Simulation summary

compound, symmetry, system, method, result
lithium tungstate-IV, C2/c, -, r2SCAN, mass density 6.04 g/cc; ΔE vs. competing phases -26 meV atom⁻¹; cohesion energy 5.61 eV atom⁻¹
V2ZrC, Cmmm, -, r2SCAN+rVV10, mass density 6.19 g/cc; ΔE vs. competing phases 155 meV atom⁻¹; cohesion energy 6.27 eV atom⁻¹; electronic density of states at the Fermi level N(EF) 0.73 per eV per atom
W23Rh48P, Pm, no spin, r2SCAN, mass density 14.89 g/cc; cohesion energy 6.47 eV atom⁻¹; electronic density of states at the Fermi level N(EF) 0.423 per eV per atom
trirutile-type magnesium tantalate, -, -, r2SCAN, mass density 7.81 g/cc; ΔE vs. competing phases 6 meV atom⁻¹; cohesion energy 6.99 eV atom⁻¹